Simulation summary

formula; space group; system; method; remark; result
As2 La1 Na3; #164; -; r2SCAN meta-GGA; -; ΔHf -0.9 eV per atom
Cu2 Mg1 Mn2 O6; #12; -; r2SCAN+U; -; ΔHf -1.7 eV per atom
B2 Ca1 O6 Sr2; #12; -; an estimate of Ce³⁺'s light (r2SCAN+U ΔSCF and a learned potential's force constants, scaled to measurement); -; estimated Eem (Ce³⁺, 5d→4f) 2.22 eV
As1 O4 Y1; #63; -; HSE06 with spin-orbit coupling where it matters, over all directions; -; effective mass of electrons 0.49 m_e
Al1 Cs3 P2; #12; -; r2SCAN+rVV10; -; "density ρ 3.55 g cm⁻³; decomposition energy ΔEd (compound minus competing phases) 53 meV per atom; cohesive energy of the solid 2.79 eV per atom"
B2 Cu2 O6 Sr1; #121; -; r2SCAN meta-GGA; -; ΔHf -2.1 eV per atom
Nb1 Si2 Zr2; #12; -; r2SCAN meta-GGA; -; V/N 18 Å³ per atom
Mn1 N3 Ti2; #139; neutral N vacancy (V_N), nitrogen-rich environment; r2SCAN meta-GGA; -; ΔEf 0.8 eV
Zr4Ge3; I-43d; dilute Cu solute; r2SCAN meta-GGA; -; "dilute heat of solution of Cu 0.79 eV; ΔH_sol(Cu) at saturation 0.87 eV; ΔV per Cu atom -1.4 Å^3; heat of solution at saturation minus that from the element 0.07 eV"
Na1 Pr1 Te2; #227; -; HSE06 hybrid DFT; 4f levels left out; "theoretical Eg^dir 1.62 eV; theoretical band-gap energy (incl. SOC) 1.34 eV"
Ge1 Pt6 Rh1; #63; -; r2SCAN meta-GGA; -; V/N 16 Å³ per atom
Nb2 O8 Rb1 Ta1; #63; (010)-oriented surface; r2SCAN+rVV10; -; "depth of the valence band maximum below the vacuum level in semilocal DFT 5.35 eV; electron affinity (semilocal DFT) 2.17 eV"